Simulation summary

gaseous Ru(CO)(PMe3), name: carbonyl(trimethylphosphine)ruthenium; ωB97M-V//ωB97X-D3(BJ) (remark: not checked against measurements; a ground state's spin is unsure); vertical ionization potential: 5.93 eV; ionization energy (adiabatic): 5.69 eV; vertical EA: 0.18 eV; adiabatic electron affinity E_ea: 0.43 eV
amorphous Si4O5N2, reaction Si-N + HF → Si-F + H-N of one molecule with one Si-N bond, at one 1.62 Å bond picked for a low transition state, with the attacked Si bonded to 4 N, and the leaving N to 2 Si at an angle of 142° to the bond; PBE0-D3(BJ) on r2SCAN+rVV10 geometries (remark: the same calculation in r2SCAN+rVV10 missed its lab check on reaction energies; a learned potential made the glass; the attacked bond doesn't fully break); product-state energy with the free molecule plus empty glass as the zero of energy (negative = more stable): -1.50 eV
N_2O≡Si dangling bond near the Si(001)/Si2N2O interface, 3.4 Å into the amorphous Si2N2O from interface 2, total charge 0, reaction: Si-H + HF → Si-F + H2; HISS + transition-state theory with a kT/h prefactor (remark: one path at one site in one model; not checked against measurements); log10 of the ZPE-corrected reverse rate constant in s⁻¹ at 125 °C: -18.9; log10 of the ZPE-corrected reverse rate constant in s⁻¹ at 400 °C: -5.6
the second transition state in the aqueous cleavage of the Si-O bond of Si(OH)3-OCH3 (a cluster model of deposited SiO2) by HF, 3 further explicit waters, etchant at 1 mol/L, associative path; at this point: 2 H transfers; ωB97M-V/SMD//B3LYP-D4; Wiberg bond order (WBO) of the silicon–oxygen bond to the leaving group: 0.52; IAO partial charge of the central Si: 1.90 e; IAO charge on the leaving O: -0.72 e
breakdown of Rh(CH2CHCH2)(CO)2 already adsorbed on rhodium (111) into Rh(CH2CHCH2)(CO)* and CO*; r2SCAN+rVV10//rev-vdW-DF2 (remark: this method puts whole depositions too far uphill; the slab's lower magnetic state isn't used); surface reaction energy ΔE, each adsorbate in its own cell: -0.10 eV
isolated neutral Si–Cl diatomic system, lowest state found, E(AB) − E(A) − E(B); scalar-relativistic CCSD(T) (remark: not checked against measurements); E_int at R = 0.4 Å: 1151.9 eV; E_int at R = 0.45 Å: 836.2 eV; E_int at R = 0.5 Å: 617.3 eV; E_int at R = 0.6 Å: 358.3 eV; E_int at R = 0.7 Å: 224.4 eV; E_int at R = 0.8 Å: 149.0 eV
zincblende GeSi, Sn replacing Ge, ordered cell, neutral defect density 1e20 cm⁻³; HSE06 (partly with r2SCAN force constants) + T-matrix and Boltzmann transport (remark: the same calculation in r2SCAN missed its lab check; the real, disordered material conducts heat much less well); ⟨τ_ph-def⁻¹⟩ at 0.5 THz (IFC perturbation only): 0.00071 ns⁻¹; ⟨τ_ph-def⁻¹⟩ at 1 THz (IFC perturbation only): 0.011 ns⁻¹; ⟨τ_ph-def⁻¹⟩ at 1.5 THz (IFC perturbation only): 0.066 ns⁻¹; ⟨τ_ph-def⁻¹⟩ at 2 THz (IFC perturbation only): 0.36 ns⁻¹; ⟨τ_ph-def⁻¹⟩ at 3 THz (IFC perturbation only): 12 ns⁻¹; ⟨τ_ph-def⁻¹⟩ at 4 THz (IFC perturbation only): 8.8 ns⁻¹
β-Si3N4(0001) with 6.0 OH and 6.0 NH per nm², reaction O-H* + Ru(chd)(CO)3 → O-Ru(CO)3(chd·H)* (Ru(chd)(CO)3 = tricarbonyl(1,3-cyclohexadiene)ruthenium), 1.50 nm² cell, gas at 10 Pa; transition-state theory on ωB97M-V//r2SCAN+rVV10 (remark: r2SCAN+rVV10 missed its lab check on sticking probabilities; a lower path may exist; the product can fall back, so it assumes a further step that takes 1 s; the slab has a lower form; with estimated vibrations); log10 of the net rate per site in s⁻¹ at 150 °C, for this reaction in the absence of competing ones: -12.8; log10 of the net rate per site in s⁻¹ at 250 °C, for this reaction in the absence of competing ones: -13.0; log10 of the net rate per site in s⁻¹ at 350 °C, for this reaction in the absence of competing ones: -13.2; log10 of the net rate per site in s⁻¹ at 450 °C, for this reaction in the absence of competing ones: -13.3
Ruddlesden-Popper Sr3Ti2O7 in which La occupies 1 of the Sr sites and Sc occupies 1 of the Ti sites in each 2-formula-unit cell, most stable configuration found, fully relaxed cell, P1 symmetry; r2SCAN+rVV10 (remark: not checked against measurements); La effective coordination number: 7.2; maximum La displacement from the ideal position: 0.13 Å; ⟨Ti–X⟩ bond length: 1.944 Å; length of the shortest bond to any titanium atom: 1.845 Å; Ti effective coordination number: 5.7; maximum Ti displacement from the ideal position: 0.16 Å
adsorbed H2S on Si(110):H with every surface Si site bearing one H, 0.80 intact molecules per nm²; HSE06-D3//r2SCAN+rVV10 (remark: not checked against measurements); energy of adsorption, negative when adsorption is favorable: -0.19 eV
bare Cu(111) vs. a-SiO2 (4.1 OH/nm²), initial uptake of methoxo(methyl)bis(methylcyclopentadienyl)hafnium after the inhibitor pyridine (100 Pa; a full layer wherever it stays), precursor pressure at the surface 10 Pa; transition-state theory on optB88-vdW//r2SCAN+rVV10 (no better than guessing on published processes) (remark: r2SCAN+rVV10 missed its lab check on sticking probabilities; first steps on ideal surfaces, not a film's selectivity; one patch of a glass that a learned potential made; the limits are for a further step that takes 1 s or no time; the reference surface relaxed to a lower form; the slab has a lower form; this approach missed its lab check on selectivity; uptake on Cu(111) may be too low); lower limit of log_10[R_uptake(Cu(111))/R_uptake(SiO2)] at 150 °C: -10.3; lower limit of log_10[R_uptake(Cu(111))/R_uptake(SiO2)] at 250 °C: -9.7; lower limit of log_10[R_uptake(Cu(111))/R_uptake(SiO2)] at 350 °C: -9.2; upper limit of log10 of the uptake rate on Cu(111) over that on SiO2 at 150 °C: -2.1; upper limit of log10 of the uptake rate on Cu(111) over that on SiO2 at 250 °C: -3.1; upper limit of log10 of the uptake rate on Cu(111) over that on SiO2 at 350 °C: -3.6
α-TeO2 (P41212), Sn on Te's site; DFT (r2SCAN); nearest-neighbour distance d_NN of Sn (neighbour: O), charge 0: 1.96 Å; off-centre displacement of the Sn atom at charge 0: 0.33 Å; nearest-neighbour distance d_NN of Sn (neighbour: O), charge -1: 2.02 Å; off-centre displacement of the Sn atom at charge -1: 0.01 Å; nearest-neighbour distance d_NN of Sn (neighbour: O), charge -2: 2.14 Å; off-centre displacement of the Sn atom at charge -2: 0.23 Å
gas-phase dissociation ZrCl2(OEt) → ZrCl2 + OEt; ωB97M-V//ωB97X-D3(BJ) (remark: not checked against measurements; a structure keeps a stray imaginary mode); 0 K bond dissociation energy: 5.23 eV
bare Cu(111), reaction RuO4 → RuO3* + O* at a full inhibitor layer of benzotriazole (bound by benzotriazole → C6H4N3* + ½ H2; 4.7 per nm²), 1.48 nm² cell, gas at 10 Pa; transition-state theory on optB88-vdW//r2SCAN+rVV10 (remark: not checked against measurements; from a constrained structure, not a true saddle; the adsorbed precursor is ionized, so this holds only at about one per cell; the inhibitors move aside, over an unknown barrier; the rate leaves out the wait in a deeper state, so may be far too fast; the top may be a constrained point on the way into the layer; with estimated vibrations); log10 of the net rate per site in s⁻¹ at 150 °C, for this reaction in the absence of competing ones: -10.8; log10 of the net rate per site in s⁻¹ at 250 °C, for this reaction in the absence of competing ones: -8.6; log10 of the net rate per site in s⁻¹ at 350 °C, for this reaction in the absence of competing ones: -7.1
an isolated pair of neutral Rh and W atoms, lowest electronic state found, relative to the separate atoms; scalar-relativistic r2SCAN (remark: not checked against measurements); E_int at R = 0.9 Å: 381.0 eV; E_int at R = 1 Å: 226.4 eV
CH adsorbed on Si/Ti-terminated C54-TiSi2(131) (axes a < b < c); r2SCAN+rVV10//rev-vdW-DF2 (remark: the same calculation in rev-vdW-DF2 missed its lab check); ΔE_form (ref. CH4(g) and H2(g)): 0.78 eV
gas-phase reaction Al(iPr-amd)Cl2 → Al(CH3)Cl2 + CH3CH(CH3)NC(CH3)NCHCH3, iPr-amd: N,N'-diisopropylacetamidinate; rev-vdW-DF2//PBE0-D3(BJ) (remark: not checked against measurements); 298 K enthalpy of reaction: 268.5 kJ mol⁻¹
amorphous SiO2 surface at a coverage of 4.1 Si-CH3 groups per nm², surface Si atom (bonded to 2 O and C, and to C of the adsorbate; 2.2 Å below the adsorbate-free surface's top heavy atom) beside reacted AlEt3 (split into C4H10Al (on O) and C2H5 (on Si)), areal coverage of 0.69 per square nanometer; r2SCAN ΔSCF on r2SCAN+rVV10 geometries (remark: its lab check passed, but had no case like this; one small patch, and a learned potential made the glass; other products may be lower); Si 2p3/2 BE (vs. E_vac of the adsorbate-free surface, one-point calibration to experiment): 106.53 eV; binding energy offset of the silicon 2p3/2 photoemission peak from the substrate's own peak: -1.55 eV; Si 2p3/2 core-level shift excluding final-state screening, relative to the same line of the substrate: -1.23 eV; final-state contribution to the Si 2p3/2 core-level shift relative to the substrate peak: -0.32 eV
bare buckled-dimer Ge(100), p(2×2) cell, following nitrogen adsorption to 1.6 × 10¹⁴ cm⁻², reaction N(g) → N(surface), 1.28 nm² slab cell; r2SCAN+rVV10 (remark: this method missed its lab check on metals; a rebuilt layer, which a real surface needn't reach); ΔE_r averaged over coverage from 0 to this value: -4.60 eV
monoclinic zirconium dioxide, Ta replacing Zr; DFT (r2SCAN); unpaired electron number in the q = +1 state: 0.0; unpaired electron number in the q = 0 state: 1
a-TiO2 with a surface OH coverage of 4.1 per nm², reaction O-H* + Hf(NMe2)4 → O-Hf(NMe2)3* + HNMe2 (Hf(NMe2)4 = tetrakis(dimethylamido)hafnium) at a full inhibitor layer of acetylacetone (enol) (bound by Hacac + OH* → C5H7O2* + H2O; 2.0 per nm²), less one molecule per cell,, in-plane cell area 1.46 nm²; r2SCAN+rVV10 (remark: one patch of a glass that a learned potential made); H–N distance of the forming or breaking bond in the activated complex: 1.99 Å; Hf–O distance of the forming or breaking bond in the activated complex: 2.41 Å; smallest of 3 reacting O–H interatomic distances at the saddle point: 1.00 Å; reacting oxygen–hydrogen distance at the transition state, longest of 3: 1.51 Å; Hf–N distance of the forming or breaking bond in the activated complex: 2.10 Å
homogeneous gas-phase protolytic reaction between Ga(C2H5)3 and HCOOH producing Ga(C2H5)2(HCOO) and C2H6; transition-state theory with Eckart tunneling on PBE0-D3(BJ)//ωB97X-D3(BJ) (remark: the same calculation in ωB97M-V missed its lab check on rates; overstated, as the saddle lies below the reactants); log10 of the high-pressure-limit rate constant (cm³ molecule⁻¹ s⁻¹) at 100 °C: -10.4; log10 of the high-pressure-limit rate constant (cm³ molecule⁻¹ s⁻¹) at 200 °C: -11.4; log10 of the high-pressure-limit rate constant (cm³ molecule⁻¹ s⁻¹) at 300 °C: -12.0; log10 of the high-pressure-limit rate constant (cm³ molecule⁻¹ s⁻¹) at 400 °C: -12.4
gaseous [In(OH)]2; PBE0-D3(BJ); r(In-O) between the central atom and the ligand: 2.214 Å; IAO charge on the central In: 0.48 e; Bader partial charge on the In centre: 0.73 e; spacing between the two central atoms: 3.599 Å
AuBe5 (F-43m), r2SCAN structure; PBEsol + Boltzmann transport with a constant mean free path (remark: the same calculation in r2SCAN missed its lab check); Hall carrier concentration n_H at 295 K (from the magnitude of the mean R_H): 4.72 ×10²² cm⁻³; Hall mobility per nm of mean free path at 295 K: 0.993 cm² V⁻¹ s⁻¹
free-standing wz-AlN(10-10) (bulk space group P6_3mc, thickness of 6 cation layers), 2×1 surface unit cell, area 31 Å², HF adsorbed on both sides, 3 on each; r2SCAN+rVV10 (remark: not checked against measurements); mean bond length in cation plane 1 from each surface, averaged over both sides: 1.844 Å; mean bond length in cation plane 2 from each surface, averaged over both sides: 1.888 Å; mean bond length in cation plane 3 from each surface, averaged over both sides: 1.888 Å
one Nb atom on free-standing graphene with a divacancy whose 4 rim atoms are replaced by N; HSE06+rVV10 on r2SCAN+rVV10 geometries (remark: not checked against measurements; leaving the opening costs more); penetration barrier through the sheet from the landing site: 0.86 eV
Al6 adsorbed on single-layer 1T-PtSe2, most stable horizontal arrangement; r2SCAN+rVV10; minimum Al–Al distance within the cluster: 2.53 Å; shortest bond length to surface Se: 2.51 Å; Σm_Hirshfeld over the cluster atoms (spin only): 0.0 μ_B; adhesion energy relative to the free cluster frozen in its supported geometry (positive = bound): 5.74 eV
the gas-phase dissociative ionization e⁻ + Si2Cl6 → SiCl3⁺ + SiCl3 + 2 e⁻; ωB97M-V//ωB97X-D3(BJ) (remark: not checked against measurements); thermochemical onset at 0 K: 11.11 eV
pentatungsten trisilicide (I4/mcm), 0.2 at% Si above stoichiometry; r2SCAN + transition-state theory with r2SCAN vibrations (remark: this method missed its lab check on diffusion in compounds; leaves out a mechanism that could be faster; a lower path may exist); local Arrhenius slope −k_B ∂ln D/∂(1/T) at 300 °C for net-transport, non-tracer D of W within the basal plane: 4.52 eV; log10 of the mass-transport (not tracer) diffusion coefficient of W in cm²/s at 100 °C in the basal plane: -62.6; log10 of the mass-transport (not tracer) diffusion coefficient of W in cm²/s at 300 °C in the basal plane: -41.3; log10 of the mass-transport (not tracer) diffusion coefficient of W in cm²/s at 400 °C in the basal plane: -35.4; D_0 of W for net transport (not tracer), ⟂ c: 0.03 cm²/s; activation volume for W diffusion perpendicular to the c axis, net transport rather than tracer: 0.76 atomic volumes
an isolated pair of neutral Ga and Xe atoms, lowest electronic state found, positive if the Xe end is positive; scalar-relativistic r2SCAN; permanent dipole moment (PDM) at R = 0.7 Å: 2.24 D; permanent dipole moment (PDM) at R = 0.8 Å: 1.12 D; permanent dipole moment (PDM) at R = 0.9 Å: 1.97 D; permanent dipole moment (PDM) at R = 1 Å: 2.91 D; permanent dipole moment (PDM) at R = 1.1 Å: 3.59 D; permanent dipole moment (PDM) at R = 1.2 Å: 4.04 D
AlB2-type Ga2Ba (P6/mmm), DFT-r2SCAN optimised crystal structure; DFT (r2SCAN); specific Sharvin conductance, (0001) plane: 0.134 ×10¹⁵ S/m²; specific Sharvin conductance, (10-10) plane: 0.334 ×10¹⁵ S/m²; specific Sharvin conductance, (11-20) plane: 0.331 ×10¹⁵ S/m²; specific Sharvin conductance, (10-11) plane: 0.290 ×10¹⁵ S/m²
solid Zn(C13H30N3S)2 (C13H30N3S has SMILES CC(C)(C)N=S(C)(=NC(C)(C)C)[N-]C(C)(C)C), ordered representation of a disordered molecular crystal, in space group C2/c, primitive cell containing 2 formula units; rev-vdW-DF2; mean Zn-N bond length: 2.013 Å; min. intermol. N-H dist.: 2.45 Å; min. intermol. C-H dist.: 2.75 Å; intermolecular d_min(H···H): 2.24 Å